Within PET-OMat-S (machine-learned potential), MnAl (space group Pm-3m, no. 221) (lattice parameters set to MnPt values) (remark: without LO-TO splitting) is found to have a top zone-centre optical mode of 242 cm-1. Within SevenNet-l3i5 (machine-learned potential), RuNiSi (space group F-43m, no. 216) (remark: doubtful: the cell is unstable against strain in DFT) is found to have a bulk modulus of 323 GPa. Within mBJ, TiSiN2O (space group Cc, no. 9) is found to have a theoretical direct band gap of 3.017 eV. HgZnS2 (space group P3m1, no. 156) (under biaxial strain of +3% in the (11-20) plane) was studied in DFT (r2SCAN), where its volume per atom equals 23 Å3/atom.